DFT-r2SCAN predicts that Ni8Pt6Ga (P-1) has a states at Fermi level with spin-orbit coupling of 1.00 per eV per atom. DFT-r2SCAN predicts that cubic Rh₃BiH (No. 221) has a states at Fermi level with spin-orbit coupling of 0.61 per eV per atom. DFT-r2SCAN gives TaIrB (Pmma) a states at Fermi level with spin-orbit coupling of 0.33 per eV per atom and a cohesive energy with spin-orbit coupling of 7.38 eV/atom. DFT-r2SCAN gives hexagonal Sc₆ZnSb₂ (No. 189) a states at Fermi level with spin-orbit coupling of 0.53 per eV per atom. DFT-r2SCAN predicts that tetragonal MgPt₇Ge₂Bi₂ (No. 139) has a states at Fermi level with spin-orbit coupling of 0.43 per eV per atom. DFT-r2SCAN gives Mg3Pd12Au (P4/mmm) a states at Fermi level with spin-orbit coupling of 0.95 per eV per atom. DFT-r2SCAN predicts that monoclinic Ca₂PtZn (No. 11) has a states at Fermi level with spin-orbit coupling of 0.52 per eV per atom and a cohesive energy with spin-orbit coupling of 3.39 eV/atom. DFT-r2SCAN predicts that monoclinic Pt₃AgP (No. 12) has a states at Fermi level with spin-orbit coupling of 0.34 per eV per atom.